{"compound": "amorphous SiO2 with 4.1 OH per 100 Å² of surface", "system": "reaction O-H* + TiBr4 → O-TiBr3* + HBr, supercell area of 1.45 nm²", "method": "optB88-vdW//r²SCAN+rVV10", "remark": "r2SCAN+rVV10 missed its lab check on barriers; a higher saddle may lie on the way; a lower path may exist; one patch of a glass that a learned potential made; the slab has a lower form", "ΔE‡ relative to the separated reactants [eV]": -0.24}
{"compound": "amorphous Si3N4 with 4.3×10¹⁴ cm⁻² NH2 and 4.3×10¹⁴ cm⁻² NH", "system": "reaction [C5H7O2]* + Ru(EtCp)(dmpd) → dmpd* + [C5H7O2]Ru(EtCp) (Ru(EtCp)(dmpd) = (2,4-dimethylpentadienyl)(ethylcyclopentadienyl)ruthenium) at a full inhibitor layer of acetylacetone (enol) (bound by Hacac + NH2* → C5H7O2* + NH3; 3.4 per nm²), less one molecule per cell,, supercell area of 1.16 nm²", "method": "r²SCAN+rVV10", "remark": "not checked against measurements; from a constrained structure, not a true saddle; its edge-sharing tetrahedra may be unusually reactive; one patch of a glass that a learned potential made; the slab has a lower form", "ΔE‡ relative to the separated reactants [eV]": 6.27}
{"compound": "bare Ru(0001)", "system": "reaction Hf(NMe2)4 → C8H23HfN4* + H* (by C-H scission; Hf(NMe2)4 = tetrakis(dimethylamido)hafnium) at a full inhibitor layer of (dimethylamino)trimethylsilane (bound by SiMe3(NMe2) → SiC5H14N* + ½ H2; 1.9 per nm²), 1.57 nm² cell", "method": "optB88-vdW//r²SCAN+rVV10", "remark": "not checked against measurements; the inhibitors move aside, over an unknown barrier", "ΔE‡ relative to the separated reactants [eV]": 0.32, "energy barrier with respect to the adsorbed state [eV]": 1.17, "change in transition-state energy on inhibition, inhibited minus uninhibited, most favourable site on each surface [eV]": 3.04, "final-state energy with products adsorbed, relative to reactants at infinite separation [eV]": -0.21}
{"compound": "amorphous Al2O3 with 7.2 OH per 100 Å² of surface", "system": "reaction O-H* + Mo(MeCp)(CO)2(NO) → O-Mo(CO)2(NO)* + MeCpH (Mo(MeCp)(CO)2(NO) = dicarbonyl(methylcyclopentadienyl)(nitrosyl)molybdenum) at a full inhibitor layer of aniline (bound by aniline + OH* → C6H6N* + H2O; 4.5 per nm²), less one molecule per cell,, supercell area of 1.11 nm²", "method": "HSE06-D3(BJ)//r²SCAN+rVV10", "remark": "not checked against measurements; from a constrained structure, not a true saddle; one patch of a glass that a learned potential made; the slab has a lower form", "ΔE‡ relative to the separated reactants [eV]": 4.32, "energy barrier with respect to the adsorbed state [eV]": 4.99, "change in transition-state energy on inhibition, inhibited minus uninhibited, most favourable site on each surface [eV]": 4.11}